Task: estimate the DFT (r2SCAN) result for β-Ga2O3 (C2/m) containing F_O defects at 6.3×10²⁰ cm⁻³ (1.11% of all O sites) (periodic array of neutral dopants, site beside 3 Ga (1 of them tetrahedral), at the undoped r2SCAN lattice, site symmetry m) (remark: not checked against measurements; another form is close in energy, and other methods may prefer it).
Answer: average bond length around F 2.092 angstrom, shortest nearest-neighbour bond length at the fluorine atom 1.934 angstrom, length of the longest bond between fluorine and its nearest neighbours 2.171 angstrom, magnitude of the F off-centring from the lattice site 0.11 angstrom, average nearest-neighbor distance of the replaced atom in the undoped crystal 1.909 angstrom and average linear lattice expansion if the cell were free to relax 0.165 %